Simulation summary

At the PBE0-D3(BJ)//ωB97X-D3(BJ) level, the gas-phase dissociative ionization e⁻ + Si(iBu)F2 → SiF2 + iBu⁺ (rearranged) + 2 e⁻ (remark: not checked against measurements) shows a 0 K thermochemical limit for the reaction of 8.23 eV.
According to RPBE//r2SCAN+rVV10, the removal of one surface atom as GeH2(g) on Si0.5Ge0.5(100)-(2×1), with one H on each dimer atom, after adsorbing 1.6 HF per nm² (1.23 nm² cell) (remark: not checked against measurements; a rebuilt layer, which a real surface needn't reach; an upper bound; one random arrangement of the alloy) has an energy required for removal at the least strongly held site found, any ligands being taken from the surface of 2.90 eV.
According to RPBE//rev-vdW-DF2, SiH2I(ads) → SiH2(ads) + I(ads) on hexagonal MoSi2(10-11) (Si termination) (remark: not checked against measurements; the surface itself rearranges) has a reaction energy at infinite separation of the adsorbed species of -0.51 eV.
At the ωB97M-V//ωB97X-D3(BJ) level, gaseous Al(C5Me5) (name: (pentamethylcyclopentadienyl)aluminium) (remark: not checked against measurements) shows an ionization energy without geometry relaxation of 7.44 eV and an adiabatic ionisation energy of 7.13 eV.
At the rev-vdW-DF2 level, Ir(EtCp)(chd) adsorbed on Ir(211) precovered with 1.6 (EtCp) per nm² (1.82 nm² cell, chd: 1,3-cyclohexadiene) (remark: this method missed its lab check on clean surfaces; it binds differently on the clean surface) shows an adsorption energy penalty vs. the clean surface (positive = weaker binding) of 1.96 eV.
At the PBEsol on HSE06 geometries level, a vacant O site in bixbyite indium oxide (charge +1, spin 1/2, about C1 symmetry, nucleus: In with 6 O at 2.13 to 2.22 Å, 6.74 Å from the atom with the most spin) (remark: probably depends on the cell's size; the isotropic part lacks core polarization) shows an isotropic part of the ¹¹⁵In hyperfine interaction of 181 MHz and a ¹¹⁵In anisotropic HF coupling A_aniso (A∥ = A_iso + 2A_aniso) of 1.06 MHz.
According to ωB97M-V//ωB97X-D3(BJ), the dissociation of TiOI into TiO and I in the gas phase (remark: not checked against measurements) has a bond dissociation energy D_0 of 3.29 eV.
According to PBEsol ΔSCF on r2SCAN+rVV10 geometries, a surface W atom (bonded to H and 10 W, and to C and Pt of the adsorbate; 0.1 Å above the adsorbate-free surface's top heavy atom) beside reacted Pt(MeCp)Me3 (split into C8H13Pt (on W) and CH3 (on W)) on bare W(110) (coverage 0.88 per nm²) (remark: its lab check passed, but had no case like this; other products may be lower) has a W 4f7/2 binding energy (referenced to the Fermi level, calibrated to one measured line) of 31.35 eV and a ΔEB(W 4f7/2) relative to the substrate line of -0.04 eV.
According to r2SCAN + T-matrix and Boltzmann transport, a N dopant on a P site in zinc-blende aluminum phosphide (1 × 10²⁰ neutral defects per cubic centimeter) (remark: this method missed its lab check) has an average phonon-defect scattering rate at 1 THz due to the mass difference only of 0.013 ns⁻¹, an average phonon-defect scattering rate at 1.5 THz due to the mass difference only of 0.067 ns⁻¹, an average phonon-defect scattering rate at 2 THz due to the mass difference only of 0.23 ns⁻¹, an average phonon-defect scattering rate at 3 THz due to the mass difference only of 1.5 ns⁻¹, an average phonon-defect scattering rate at 4 THz due to the mass difference only of 7.0 ns⁻¹ and an average phonon-defect scattering rate at 6 THz due to the mass difference only of 19 ns⁻¹.
At the HSE06-D3//r2SCAN+rVV10 level, GeH4 adsorbed on Si(100)-(2×1), with one OH and one H on each dimer, and every OH on the same side of the row (coverage 0.85 per nm², intact) (remark: not checked against measurements) shows an adsorption energy E_ads (negative = exothermic) of -0.32 eV.
At the r2SCAN + T-matrix and Boltzmann transport level, interstitial Si in diamond-cubic Ge (space group Fd-3m) (neutral) (remark: this method missed its lab check) shows a 300 K lattice thermal conductivity at a defect density of 1E17 cm-3 of 60.2 W m⁻¹ K⁻¹, a lattice thermal conductivity (LTC) with 1 × 10^18 defects/cm^3 at T = 300 K of 59.0 W m⁻¹ K⁻¹, a lattice thermal conductivity κl (300 K, 1e19 defects/cm³) of 51.0 W m⁻¹ K⁻¹, a lattice contribution to the thermal conductivity at 300 K with 1 × 10²⁰ defects per cm³ of 29.9 W m⁻¹ K⁻¹ and a κL at 300 K with 1 × 10²¹ defects/cm³ of 11.2 W m⁻¹ K⁻¹.
According to r2SCAN on r2SCAN+rVV10 geometries, a surface Ti atom (bonded to 8 Si, and to Cl of the adsorbate; 0.1 Å above the adsorbate-free surface's top heavy atom) beside reacted SiMe3Cl (split into C3H9Si (on Si and Ti) and Cl (on Ti)) on clean (001)-oriented C54 TiSi2 surface (adsorbed at an areal density of 0.64/nm²) (remark: the thin slab distorts; the surface is metastable, as it has a lower form; other products may be lower) has a ground-state QTAIM charge of Ti of 1.39 e and a Bader charge on core-ionised Ti, counting the hole's positive charge of 0.98 e.
At the ωB97M-V/SMD//B3LYP-D4 level, the aqueous Si-Si cleavage reaction between HF and the Si(OH)3-SiH3 cluster model of silicon (no further explicit waters, etchant at 1 mol/L, direct path with no adduct) (remark: this method missed its lab check) shows an activation free energy at 25 °C (largest rise from the reactants or any earlier minimum) of 163.3 kJ mol⁻¹, a log10 of the Eyring rate constant per bond (s⁻¹) at 25 °C and 1 M etchant of -15.8 and a dilute-limit log k at 25 °C (k = second-order Eyring rate constant per bond in M⁻¹ s⁻¹) of -15.8.
At the DFT (r2SCAN) level, an O atom (bonded to 2 In and 2 Zn; 2.17 Å from the defect) at interstitial H (charge -1; as H on metal; nearest metals In at 1.8 Å, Zn at 1.9 Å, Zn at 2.1 Å, Zn at 2.3 Å and In at 3.2 Å) in amorphous phase of InGaZnO4 (3 K/ps quench) (remark: not checked against measurements; a learned potential made the glass; usually not the lowest form at this charge; includes a lasting rearrangement of the glass; without the cell's charged background, about 0.2 eV higher per unit of positive charge; with the core hole its sign may differ) shows an O 1s binding energy shift without final-state effects, relative to the O average in the defect-free film of -0.24 eV and an O 1s BE shift (initial state only, same atom, defective minus pristine) of -0.12 eV.
According to rev-vdW-DF2, C6H6 adsorbed on Mo(321) (surface cell area 1.11 nm²) has a surface work function at 0.9 adsorbates/nm² of 3.94 eV, a q_Bader per adsorbate (average, 0.9 nm⁻²) of -1.07 e, a surface work function at 1.8 adsorbates/nm² of 3.62 eV, a q_Bader per adsorbate (average, 1.8 nm⁻²) of -1.06 e, a surface work function at 2.7 adsorbates/nm² of 3.61 eV and a q_Bader per adsorbate (average, 2.7 nm⁻²) of -0.94 e.
At the r2SCAN ΔSCF on r2SCAN+rVV10 geometries level, an N atom (in C3H9AlNO; bonded to 2 H and Al; accepting an H bond from O) of the adsorbed product of the step O-AlMe(OiPr)* + NH3 → O-Al(NH2)(OiPr)* + CH4 (earlier: AlMe2(OiPr) monomer binds at O-H and loses Me as CH4) on α-cristobalite SiO2(101) with 4.9 single silanols per nm² (coverage 0.61 per nm²) (remark: its lab check passed, but had no case like this; the product may have lower forms) shows a N 1s core ionization energy (relative to the vacuum level of the surface with no adsorbate, calibrated using one experimental peak) of 404.01 eV.